Simulation summary

| Formula | Symmetry | Functional | Result | experiment |
|---|---|---|---|---|
| Mg<sub>4</sub>STe<sub>3</sub> | Pmm2 | r²SCAN+rVV10 | volumetric mass density 3.51 g/cm³; energy relative to competing phases 44 meV atom⁻¹; cohesive energy (E<sub>coh</sub>) 3.38 eV/atom | - |
| BiInSe<sub>5</sub>W | P3 | r²SCAN+rVV10 | volumetric mass density 7.36 g/cm³; energy relative to competing phases 44 meV atom⁻¹; cohesive energy (E<sub>coh</sub>) 3.92 eV/atom | - |
| InN<sub>3</sub>Ti<sub>3</sub> | P4/nmm | r²SCAN+rVV10 | volumetric mass density 5.91 g/cm³; energy relative to competing phases 97 meV atom⁻¹; cohesive energy (E<sub>coh</sub>) 6.18 eV/atom; DOS at the Fermi level 0.38 per eV per atom | - |
| Au<sub>4</sub>Cu<sub>2</sub>O<sub>3</sub> | Pm | DFT-r2SCAN | volumetric mass density 13.24 g/cm³; energy relative to competing phases 27 meV atom⁻¹; cohesive energy (E<sub>coh</sub>) 3.69 eV/atom; DOS at the Fermi level 0.24 per eV per atom | - |
| BF<sub>3</sub>H<sub>3</sub>N | R3m | r²SCAN+rVV10 | volumetric mass density 2.07 g/cm³; energy relative to competing phases 21 meV atom⁻¹; cohesive energy (E<sub>coh</sub>) 4.43 eV/atom | BF3H3N (Pbca): density = 1.86 g/cm³ (298 K) |
| C<sub>6</sub>MnNTi<sub>6</sub> | R-3 | DFT-r2SCAN | volumetric mass density 5.16 g/cm³; energy relative to competing phases 51 meV atom⁻¹; cohesive energy (E<sub>coh</sub>) 6.80 eV/atom; DOS at the Fermi level 0.18 per eV per atom | - |
| O<sub>5</sub>Sc<sub>2</sub>Sr<sub>2</sub> | Pbam | DFT-r2SCAN | volumetric mass density 4.44 g/cm³; energy relative to competing phases 50 meV atom⁻¹; cohesive energy (E<sub>coh</sub>) 6.32 eV/atom | - |
| CoCrSi<sub>2</sub>Sm | P4/nmm | DFT-r2SCAN | volumetric mass density 6.55 g/cm³; energy relative to competing phases 12 meV atom⁻¹; DOS at the Fermi level 0.35 per eV per atom | - |
| Al<sub>6</sub>CuFe<sub>2</sub>Pd<sub>3</sub> | P4/mmm | DFT-r2SCAN | volumetric mass density 6.86 g/cm³; energy relative to competing phases 23 meV atom⁻¹; cohesive energy (E<sub>coh</sub>) 4.49 eV/atom; DOS at the Fermi level 0.26 per eV per atom | - |
| Ru2AgP3 | Pnma | r²SCAN+rVV10 | volumetric mass density 7.59 g/cm³; energy relative to competing phases 284 meV atom⁻¹; cohesive energy (E<sub>coh</sub>) 4.81 eV/atom; DOS at the Fermi level 0.28 per eV per atom | - |
| BaLi<sub>2</sub>Sn | Pmmn | DFT-r2SCAN | volumetric mass density 3.94 g/cm³; energy relative to competing phases -29 meV atom⁻¹; cohesive energy (E<sub>coh</sub>) 2.68 eV/atom; DOS at the Fermi level 0.07 per eV per atom | - |
| CVZn | P4/nmm | DFT-r2SCAN | volumetric mass density 6.53 g/cm³; energy relative to competing phases 78 meV atom⁻¹; cohesive energy (E<sub>coh</sub>) 4.91 eV/atom; DOS at the Fermi level 0.45 per eV per atom | - |
| Mg<sub>5</sub>Se<sub>3</sub> | P-3m1 | r²SCAN+rVV10 | volumetric mass density 3.06 g/cm³; energy relative to competing phases 217 meV atom⁻¹; cohesive energy (E<sub>coh</sub>) 3.04 eV/atom | - |
| Cu<sub>13</sub>Ni<sub>3</sub> | Amm2 | DFT-r2SCAN | volumetric mass density 9.28 g/cm³; energy relative to competing phases 27 meV atom⁻¹; cohesive energy (E<sub>coh</sub>) 4.00 eV/atom; DOS at the Fermi level 0.45 per eV per atom | - |
| CTi<sub>4</sub> | C2/m | DFT-r2SCAN | volumetric mass density 4.56 g/cm³; energy relative to competing phases 22 meV atom⁻¹; cohesive energy (E<sub>coh</sub>) 5.70 eV/atom; DOS at the Fermi level 0.52 per eV per atom | - |
| In3SbS4 | Pnma | r²SCAN+rVV10 | volumetric mass density 5.03 g/cm³; energy relative to competing phases 21 meV atom⁻¹; cohesive energy (E<sub>coh</sub>) 3.53 eV/atom | - |
| Cs3KLiInSn3 | Cc | DFT-r2SCAN | volumetric mass density 3.96 g/cm³; energy relative to competing phases 8 meV atom⁻¹; cohesive energy (E<sub>coh</sub>) 2.21 eV/atom | - |
| Rh<sub>3</sub>SbTe<sub>5</sub> | Pm | r²SCAN+rVV10 | volumetric mass density 8.41 g/cm³; energy relative to competing phases 5 meV atom⁻¹; cohesive energy (E<sub>coh</sub>) 4.15 eV/atom; DOS at the Fermi level 0.18 per eV per atom | - |
| NiO<sub>5</sub>Pd<sub>2</sub> | P-1 | r²SCAN+U+rVV10 | volumetric mass density 6.80 g/cm³; energy relative to competing phases 23 meV atom⁻¹ | - |
| Ba<sub>2</sub>GePd<sub>3</sub> | R-3m | r²SCAN-L | volumetric mass density 8.20 g/cm³; DOS at the Fermi level 0.65 per eV per atom | - |
| L21 AlCu<sub>2</sub>Ti | - | DFT-r2SCAN | volumetric mass density 6.27 g/cm³; cohesive energy (E<sub>coh</sub>) 4.35 eV/atom; DOS at the Fermi level 0.398 per eV per atom | - |
| CaF<sub>2</sub> | P4<sub>2</sub>/mnm | DFT-r2SCAN | volumetric mass density 2.73 g/cm³; energy relative to competing phases 83 meV atom⁻¹; cohesive energy (E<sub>coh</sub>) 5.44 eV/atom | CaF2 (Fm-3m): density = 3.18 g/cm³ (natural), cohesive energy = 5.35 eV per atom |
| Mg<sub>3</sub>MnO<sub>6</sub>V<sub>2</sub> | P2/m | r²SCAN+U | volumetric mass density 4.58 g/cm³ | - |
| CrF<sub>4</sub>Zn | P2<sub>1</sub>/c | r²SCAN+U | volumetric mass density 4.41 g/cm³; energy relative to competing phases 40 meV atom⁻¹ | - |
| Mn7Rh8P | Pm-3m | r²SCAN+rVV10 | volumetric mass density 9.43 g/cm³; energy relative to competing phases -1 meV atom⁻¹; cohesive energy (E<sub>coh</sub>) 5.12 eV/atom; DOS at the Fermi level 0.57 per eV per atom | - |
| Ge<sub>3</sub>Rb<sub>4</sub>Si | P-43n | DFT-r2SCAN | volumetric mass density 3.39 g/cm³; energy relative to competing phases 0 meV atom⁻¹; cohesive energy (E<sub>coh</sub>) 2.65 eV/atom | - |
| SrInGaO4 | Pmn21 | DFT-r2SCAN | volumetric mass density 6.59 g/cm³; cohesive energy (E<sub>coh</sub>) 4.91 eV/atom | - |
| FeGeMn | P-3m1 | DFT-r2SCAN | volumetric mass density 7.73 g/cm³; cohesive energy (E<sub>coh</sub>) 3.98 eV/atom; DOS at the Fermi level 0.565 per eV per atom | - |
| AlO<sub>2</sub>Pt<sub>3</sub> | P-3m1 | DFT-r2SCAN | volumetric mass density 14.64 g/cm³; energy relative to competing phases 35 meV atom⁻¹; cohesive energy (E<sub>coh</sub>) 5.82 eV/atom; DOS at the Fermi level 0.56 per eV per atom | - |
| AuNi<sub>2</sub>Pd<sub>3</sub> | Amm2 | DFT-r2SCAN | volumetric mass density 12.51 g/cm³; energy relative to competing phases 38 meV atom⁻¹; cohesive energy (E<sub>coh</sub>) 4.18 eV/atom; DOS at the Fermi level 0.85 per eV per atom | - |
| MgO<sub>6</sub>W<sub>2</sub> | Pmn2<sub>1</sub> | r²SCAN+U | volumetric mass density 7.78 g/cm³; energy relative to competing phases 133 meV atom⁻¹ | - |
| CaSb4Te4 | P-3m1 | r²SCAN+rVV10 | volumetric mass density 5.91 g/cm³; energy relative to competing phases 46 meV atom⁻¹; cohesive energy (E<sub>coh</sub>) 3.06 eV/atom; DOS at the Fermi level 0.01 per eV per atom | - |